amorphous SiO2 with 4.1 OH per nm², adsorbed product of the step O-H* + O-POCl2* → (O)2POCl* + HCl (earlier: POCl3 binds at O-H and loses Cl as HCl), coverage 0.69 per nm²
functional: r²SCAN on r²SCAN+rVV10 geometries
remark: one small patch, and a learned potential made the glass; the surface is metastable, as it has a lower form; the product may have lower forms
vacuum-level shift upon adsorption (vs. the adsorbate-free surface): 0.19 eV

aminated (001)-oriented monoclinic HfO₂ with surface densities of 3.8 nm⁻² for bridging NH₂ and 3.8 nm⁻² for bridging OH, intact adsorbed EtOH, adsorbed at an areal density of 0.95/nm²
functional: r²SCAN on r²SCAN+rVV10 geometries
remark: the surface is metastable, as it has a lower form
vacuum-level shift upon adsorption (vs. the adsorbate-free surface): -0.59 eV